formula & space group & method & dense-line contrast of the mask [%] & mask-induced best-focus difference between two pitches [nm] \\
\hline
Al2C2NTi5 & R-3m & Meep, on r2SCAN & 93.4 & 7.8 \\
Fe5Ir & P-3m1 & Meep, on r2SCAN & 92.9 & 11.9 \\